Formula; Symmetry; Functional; Computed E_g [eV]
Ga3N2As; Imm2, no. 44; WC; 0.0